Cd1 Te1, vacancy–H complex (V_{Te}–H_{i}) by DFT-HSE06 → binding energy (positive if they attract) (v_Te(+2) + H_i(+1) → v_Te–H_i(+3)) -0.55 eV, binding energy (positive if they attract) (v_Te(0) + H_i(+1) → v_Te–H_i(+1)) 1.57 eV, binding energy (positive if they attract) (v_Te(0) + H_i(-1) → v_Te–H_i(-1)) 1.30 eV
B1 F2 K1 O1 [No. 14], F vacancy (V_{F}), 4e site at (0.49, 0.65, 0.07), most favorable growth conditions for the defect by r2SCAN with HSE06 band edges (remark: further charges may be stable) → formation energy with Fermi level at valence band top (charge +1) -3.94 eV, formation energy with Fermi level at valence band top (charge 0) 1.94 eV, formation energy with Fermi level at valence band top (charge -1) 9.01 eV
O2 Te4 V3 [No. 12] by r2SCAN+rVV10 → exfoliation energy 14.8 meV/Å², exfoliation energy 51 meV/atom, layer states at Fermi level 0.36 per eV per atom, layer work function 5.24 eV, layer net moment 5.5 μB per formula unit
NaAuBr4·2H2O [No. 62] by r2SCAN+rVV10 → exfoliation energy 22.7 meV/Å², exfoliation energy 62 meV/atom, layer ionisation energy 6.62 eV, layer electron affinity 5.07 eV